Computed values

| formula | space group | system | functional | remark | result |
|---|---|---|---|---|---|
| HfTi3O8 | Cm | +3.6% biaxial strain in the (001) plane | MACE-MPA-0 (machine-learned potential) | doubtful | energy relative to the unstrained cell 21.69 meV/atom; mean in-plane stress, positive in tension 6.883 GPa |
| RuCoCuAl3 | Amm2 | -1.2% uniaxial strain along [100] | CHGNet 0.3.0 (machine-learned potential) | - | volume 12.8 Å³ per atom |
| MoN | I4/mmm | - | PBE+D2 | doubtful: it includes the strain energy of another functional's geometry | energy relative to the P63mc structure 277.0 meV/atom |
| Ni5 Pd2 | No. 71 | - | EAM (force field) | - | shear modulus (Hill average) 55.76 GPa; Young's modulus (Hill average) 149.0 GPa; Poisson's ratio (Hill average) 0.336; longitudinal speed of sound in a polycrystal 4.794 km/s; transverse speed of sound in a polycrystal 2.381 km/s; elastic Debye temperature 345.5 K |